Task: estimate the r2SCAN+rVV10 result for FeNbSe2 (P21/c).
Answer: M_tot (monolayer) 1.97 μB per formula unit, geometric thickness of one layer (without vdW radii) 4.11 Å, basal spacing of the crystal 6.67 Å and closest interlayer contact distance 3.67 Å

Q: What does r2SCAN+U+rVV10 give for MnIrCl6 (C2)?
A: The M_tot (monolayer) is 4 μB per formula unit, the geometric thickness of one layer (without vdW radii) is 2.71 Å, the basal spacing of the crystal is 5.63 Å and the closest interlayer contact distance is 3.48 Å.

Q: What does r2SCAN+rVV10 give for vanadium(IV) sulfide (P63/mmc) (layer: kind 1 of 2)?
A: The M_tot (monolayer) is 1 μB per formula unit, the geometric thickness of one layer (without vdW radii) is 2.86 Å, the lattice strain on going from bulk to free-standing monolayer is 1.4 %, the basal spacing of the crystal is 5.90 Å and the closest interlayer contact distance is 3.51 Å.

Task: estimate the r2SCAN+rVV10 result for Zn2CaSr2Ge2 (R-3m).
Answer: M_tot (monolayer) 1.88 μB per formula unit, geometric thickness of one layer (without vdW radii) 8.41 Å, lattice strain on going from bulk to free-standing monolayer 0.2 %, basal spacing of the crystal 12.23 Å and closest interlayer contact distance 4.47 Å

Task: estimate the r2SCAN+U+rVV10 result for MnInCl6 (C2).
Answer: M_tot (monolayer) 4 μB per formula unit, geometric thickness of one layer (without vdW radii) 2.90 Å, basal spacing of the crystal 5.82 Å and closest interlayer contact distance 3.59 Å

Task: estimate the r2SCAN+rVV10 result for VTeSe4 (C2/m).
Answer: M_tot (monolayer) 1.09 μB per formula unit, geometric thickness of one layer (without vdW radii) 3.11 Å, basal spacing of the crystal 5.97 Å and closest interlayer contact distance 3.51 Å

Task: estimate the r2SCAN+rVV10 result for MnSbTe4 (C2/m).
Answer: M_tot (monolayer) 2.69 μB per formula unit, geometric thickness of one layer (without vdW radii) 3.41 Å, basal spacing of the crystal 5.94 Å and closest interlayer contact distance 3.40 Å

Task: estimate the r2SCAN+rVV10 result for Ta3Te4Se2 (C2/m).
Answer: M_tot (monolayer) 0.28 μB per formula unit, geometric thickness of one layer (without vdW radii) 3.95 Å, basal spacing of the crystal 6.66 Å and closest interlayer contact distance 3.56 Å

Q: What does r2SCAN+rVV10 give for C14H18CuMo4N10O13 (P-1)?
A: The M_tot (monolayer) is 1 μB per formula unit, the geometric thickness of one layer (without vdW radii) is 14.95 Å, the basal spacing of the crystal is 9.84 Å and the closest interlayer contact distance is 2.24 Å.

Task: estimate the r2SCAN+U+rVV10 result for iron dibromide (C2/m).
Answer: M_tot (monolayer) 4 μB per formula unit, geometric thickness of one layer (without vdW radii) 2.99 Å, lattice strain on going from bulk to free-standing monolayer 0.0 %, basal spacing of the crystal 6.22 Å and closest interlayer contact distance 3.89 Å

Task: estimate the r2SCAN+rVV10 result for CrTe5 (P2/m).
Answer: M_tot (monolayer) 2.4 μB per formula unit, geometric thickness of one layer (without vdW radii) 3.44 Å, basal spacing of the crystal 5.87 Å and closest interlayer contact distance 3.25 Å

Q: What does r2SCAN+rVV10 give for WTa3Se8 (Cm)?
A: The M_tot (monolayer) is 0.97 μB per formula unit, the geometric thickness of one layer (without vdW radii) is 3.40 Å, the lattice strain on going from bulk to free-standing monolayer is 0.0 %, the basal spacing of the crystal is 6.48 Å and the closest interlayer contact distance is 3.64 Å.

Q: What does r2SCAN+rVV10 give for NbSe2 (P63/mmc)?
A: The M_tot (monolayer) is 1 μB per formula unit, the geometric thickness of one layer (without vdW radii) is 3.34 Å, the lattice strain on going from bulk to free-standing monolayer is 0.0 %, the basal spacing of the crystal is 6.41 Å and the closest interlayer contact distance is 3.67 Å.

Task: estimate the r2SCAN+rVV10 result for Mn2TiTe6 (C2/m).
Answer: M_tot (monolayer) 6.3 μB per formula unit, geometric thickness of one layer (without vdW radii) 3.38 Å, lattice strain on going from bulk to free-standing monolayer -0.9 %, basal spacing of the crystal 6.55 Å and closest interlayer contact distance 3.87 Å

Q: What does r2SCAN+rVV10 give for CrPd2Te6 (C2/m)?
A: The M_tot (monolayer) is 2.78 μB per formula unit, the geometric thickness of one layer (without vdW radii) is 3.20 Å, the basal spacing of the crystal is 6.03 Å and the closest interlayer contact distance is 3.62 Å.